r2SCAN+rVV10 run on CH₃F adsorbate on a fluorinated α-Al₂O₃(0001) slab, 15.3 bridging F atoms/nm², coverage 0.73 per nm², intact (remark: not checked against measurements) finished: adsorption energy (negative if bound) = -0.21 eV
transition-state theory on r2SCAN+rVV10 run on single adsorbed Mo atom on Mo(110) surface-alloyed with Si to 25% of the top layer (remark: not checked against measurements; the added element's arrangement is assumed) finished: hop frequency per pathway in the easiest direction at 25 °C = 0.0016 s⁻¹, hop frequency per pathway in the easiest direction at 100 °C = 2.0 s⁻¹, hop frequency per pathway in the easiest direction at 250 °C = 6500 s⁻¹, hop frequency per pathway in the easiest direction at 400 °C = 580000 s⁻¹
PBEsol run on anatase TiO2, (112) film at +0.5% biaxial strain, space group C2/c, the ideal anatase cell's axes a ≤ b (remark: the same calculation in r2SCAN+rVV10 missed its lab check; r2SCAN+rVV10 missed a lab check of how strain shifts anatase's soft mode) finished: polar soft-mode frequency ωSM along a = 222 1/cm, frequency of the soft mode polarized along b = 222 1/cm, soft phonon frequency for polarization along c = 323 1/cm, soft-mode fraction of the ionic dielectric constant along a = 0.43, fractional soft-mode contribution to ε_ion along b = 0.43, relative weight of the soft mode in the phonon part of the permittivity (E ∥ c) = 1
transition-state theory on r2SCAN+rVV10 run on bare Co(0001) slab, reaction SiMe2(NMe2)2 → SiMe2(NMe2)* + NMe2* (SiMe2(NMe2)2 = bis(dimethylamino)dimethylsilane), 0.84 nm² cell, gas at 10 Pa (remark: this method missed its lab check on sticking probabilities; crowded by its periodic images; the product can fall back, so it assumes a further step that takes 1 s; with estimated vibrations) finished: base-10 logarithm of the per-site net rate in s⁻¹ at 150 °C, assuming no competing reactions = 0.8, base-10 logarithm of the per-site net rate in s⁻¹ at 250 °C, assuming no competing reactions = -2.3, base-10 logarithm of the per-site net rate in s⁻¹ at 350 °C, assuming no competing reactions = -4.7, base-10 logarithm of the per-site net rate in s⁻¹ at 450 °C, assuming no competing reactions = -6.4
scalar-relativistic r2SCAN run on homonuclear pair of neutral osmium atoms in isolation, lowest electronic state found finished: ε_HOMO(R = 1.6 Å) = -3.55 eV, ε_HOMO(R = 1.8 Å) = -3.82 eV, ε_HOMO(R = 2 Å) = -4.35 eV
r2SCAN run on Cu (copper) (Fm3̄m, No. 225), free-standing [110] nanowire (d = 0.48 nm), 4 atoms per repeat finished: mean relative bond-length change Δd/d0 on relaxing the ideal bulk-truncated structure = -2.5 %, maximum wire width measured from nucleus to nucleus = 3.2 angstrom
r2SCAN+rVV10//PBE0-D3(BJ) run on gas-phase reaction CF3C(O)CCOH → CF3C(O)CCO + H (remark: not checked against measurements) finished: molar enthalpy of reaction at 298 K = 255.6 kJ mol⁻¹
ωB97X-D3(BJ) run on the gas-phase ligand exchange Ir(EtCp)(chd) + AlH3 → IrH(chd) + AlH2(EtCp), chd: 1,3-cyclohexadiene finished: molar reaction entropy ΔrS at T = 298 K and p = 1 bar = 51.3 J/(mol K), zero-point vibrational energy contribution to the heat of reaction = 2.3 kJ mol⁻¹
r2SCAN+rVV10 run on isolated slab with 8 metal-atom layers built from bulk ferroelectric Pca21 ZrO₂ in the (101) orientation, polar axis c, with 2 × (OH⁻ added on the positive face and H⁺ added on the negative face) per 37 Å² cell (remark: not checked against measurements; it may have no barrier to the lower form; only metastable) finished: average nearest-neighbour bond length in cation plane 1 starting from the polarisation's positive face = 2.041 angstrom, average nearest-neighbour bond length in cation plane 2 starting from the polarisation's positive face = 2.147 angstrom, average nearest-neighbour bond length in cation plane 3 starting from the polarisation's positive face = 2.178 angstrom, average nearest-neighbour bond length in cation plane 4 starting from the polarisation's positive face = 2.163 angstrom, average nearest-neighbour bond length in cation plane 5 starting from the polarisation's positive face = 2.152 angstrom, average nearest-neighbour bond length in cation plane 6 starting from the polarisation's positive face = 2.167 angstrom
HSE06 on r2SCAN geometries run on a-In-Zn-O (cation ratio In:Zn = 1:1), In atom (bonded to 6 O; 2.69 Å from the defect) at interstitial H (charge -1; as a hydroxyl; nearest metals Zn at 2.0 Å, In at 2.4 Å, In at 2.7 Å, In at 2.7 Å and In at 3.0 Å) (remark: such values missed their lab check, which had only other elements; a learned potential made the glass; metals trap two of the electrons, and in HSE06 such forms are almost never as stable as charge +1) finished: ¹¹⁵In quadrupolar coupling constant C_Q = -196 MHz
PBE0-D3(BJ) run on gas-phase reaction AlH2(iPr) → AlH3 + propene (remark: the same calculation in ωB97M-V missed its lab check; the saddle lies below the separated products) finished: enthalpy of activation at 298 K (one step) = 104.7 kJ mol⁻¹, Δ‡S (one step, 298 K, 1 bar) = -15 J/(mol K)
PBEsol at r2SCAN's lattice run on beta-trisilicon tetranitride, C incorporated on the Si sublattice adjacent to Ge incorporated on the Si sublattice (C_Si–Ge_Si), charge -2, C1 symmetry (remark: further local modes may be missing) finished: average distance between the defect C atom and 3 neighboring N atoms = 1.477 angstrom
r2SCAN run on hafnon (hafnium(IV) silicate), N incorporated on the O sublattice adjacent to an O vacancy (N_O–V_O), charge -1 finished: Q_O (Bader, single atom at r = 3.2 Å from the defect centre) = -1.47 e, average Bader charge of 2 O atoms 3.3 Å from the defect center = -1.49 e, average Bader charge of 2 O atoms 3.8 Å from the defect center = -1.47 e, Q_O (Bader, single atom at r = 4.0 Å from the defect centre) = -1.47 e
HSE06 run on BN (F-43m), Cl on N's site (remark: a charge may not be stable) finished: minimum stable charge q_min = -2 e
r2SCAN run on GaN (gallium mononitride), O incorporated on the N sublattice adjacent to a Ga vacancy (O_N–V_Ga), charge -2 finished: average Bader charge of 3 Ga atoms 2.4 Å from the defect center = 1.68 e, average Bader charge of 3 N atoms 2.7 Å from the defect center = -1.58 e, average Bader charge of 3 Ga atoms 3.3 Å from the defect center = 1.61 e, average Bader charge of 2 N atoms 3.7 Å from the defect center = -1.62 e, average Bader charge of 2 Ga atoms 3.8 Å from the defect center = 1.61 e, average Bader charge of 2 N atoms 3.9 Å from the defect center = -1.62 e
r2SCAN on HSE06 geometries run on InGaZnO4 (P2/m), vacancy of Zn, Ga and Zn ordered in rows, charge +1, spin 1/2, about C1 symmetry, nucleus: In with 6 O at 2.15 to 2.25 Å, 3.97 Å from the atom with the most spin (remark: the state is in doubt) finished: indium-115 quadrupole coupling constant eQV_zz/h = 162 MHz, site spin magnetisation (Voronoi-cell integration) = 0.000 electrons